First-principles data

r2SCAN+rVV10//rev-vdW-DF2 predicts that atomic H adsorbed on Al-terminated RuAl(100) precovered with 16.1 H per nm² (1.61 nm² cell) (remark: the same calculation in rev-vdW-DF2 missed its lab check on clean surfaces; the layer rearranges into a higher form than its reference, and a lower one may exist) has an energy of formation from H2(g) of -0.18 eV.

B3LYP-D4/C-PCM predicts that the second transition state in the aqueous oxidation of the Si-Sn bond of SiH3-SnH3 (a cluster model of SiGeSn) by peracetic acid (3 further explicit waters, etchant at 1 mol/L, multistep oxidation; at this point: Sn-O forms, Si-Sn breaks, O-O breaks and H transfer) has a d(Si–Sn) for the bond to the leaving group of 2.665 Å and an imaginary-mode frequency νi (magnitude) of 258 cm⁻¹.

LAK on r2SCAN+rVV10 geometries predicts that HfS2 (P-3m1) with P on 5.56% of the S sites (1.7×10²¹ cm⁻³) (layered bulk, neutral dopants in a periodic supercell, undoped r2SCAN+rVV10 lattice parameters, without SOC) (remark: the same calculation in HSE06 missed its lab check) has an optical effective mass along c of the undoped host in the rigid-band approximation at the same hole concentration of 0.611 m0 and a Drude optical mass transverse to c for the rigid valence bands of the undoped host with the same number of holes of 1.26 m0.

HSE06 gives V_O–H complex near the a-HfO2/a-Al2O3 interface (1.9 Å from interface 1 on the amorphous HfO2 side) (remark: one site in one model; the passivant doesn't stay bonded at the defect) a total spin magnetisation in charge state +3 of 0.00 μ_B, a minimum bond length at the H atom (H–O bond), charge state +3 of 0.961 Å and an intrinsic atomic orbital (IAO) partial charge of H in charge state +3 of 0.35 e.